As$_2$O$_3$ (C2), Pb$_\text{As}$, 1 in 12
functional: SevenNet-l3i5 (machine-learned potential)
remark: doubtful: it includes the strain energy of another functional's geometry
substitutional energy: 0.71 eV

CaCu$_2$O$_3$ (Pmmn), Pd$_\text{Cu}$, 1 in 16
functional: r2SCAN meta-GGA
substitutional energy: 0.53 eV

HfIrCu$_4$ (F$\bar{4}$3m), Au$_\text{Ir}$, 1 in 4
functional: DFT (PBEsol)
substitutional energy: -0.37 eV

Sc$_4$PdGa$_3$ (Pmm2), Ta$_\text{Sc}$ (next to 7 Ga), 1 in 16
functional: PET-MAD-S 1.6 (machine-learned potential)
substitutional energy: 1.26 eV

SmCoGa5 (P4/mmm), Sn substituting for Ga (3-fold site), 1 in 20
functional: MACE-MPA-0 (machine-learned potential)
remark: not the ground state
substitutional energy: 0.38 eV

Ge$_3$Si$_5$ (I$\bar{4}$2m), Ga$_\text{Ge}$ (site 1 of 2), 1 in 12
functional: PET-MAD-S 1.6 (machine-learned potential)
substitutional energy: 0.16 eV

SnGe2Si5 (Amm2), Pb substituting for Sn, 1 in 4
functional: WC
remark: doubtful: it includes the strain energy of another functional's geometry
substitutional energy: 0.79 eV

SrY$_2$Ag$_2$Al$_7$ (R$\bar{3}$m), Ga$_\text{Al}$ (7-fold site), 1 in 28
functional: HSE06 hybrid DFT
remark: doubtful: it includes the strain energy of another functional's geometry
substitutional energy: -0.10 eV

ZrSnS$_4$ (P2$_1$), Sc$_\text{Zr}$, 1 in 4
functional: HSE06 hybrid DFT
remark: doubtful: it includes the strain energy of another functional's geometry
substitutional energy: 1.06 eV

B20 PtAl (P2$_1$3), Pd$_\text{Al}$, 1 in 16
functional: HSE06 hybrid DFT
substitutional energy: 2.50 eV

ScFeSi (P4/nmm), Co$_\text{Fe}$, 1 in 8
functional: SevenNet-0 (machine-learned potential)
substitutional energy: -0.39 eV

GeSb4S7 (P21/m), Cl substituting for S (site 6 of 7), 1 in 28
functional: HSE06 hybrid DFT
remark: doubtful: it includes the strain energy of another functional's geometry
substitutional energy: 0.33 eV

InGa$_4$Al$_3$As$_8$ (Pm), Cd$_\text{Ga}$ (site 4 of 4), 1 in 16
functional: BEEF-vdW
remark: doubtful: it includes the strain energy of another functional's geometry
substitutional energy: 1.09 eV

beta-KSiH$_3$, Ga$_\text{Si}$, 1 in 8
functional: DFT (PBEsol)
substitutional energy: 0.87 eV

RuIr$_2$Cu$_2$Al$_4$ (C2), Co$_\text{Ru}$, 1 in 4
functional: DFT-LDA
remark: doubtful: it includes the strain energy of another functional's geometry
substitutional energy: -0.63 eV

Ca$_5$Sb$_3$ (P6$_3$/mcm), Bi$_\text{Sb}$, 1 in 12
functional: DFT-LDA
remark: doubtful: it includes the strain energy of another functional's geometry
substitutional energy: 0.38 eV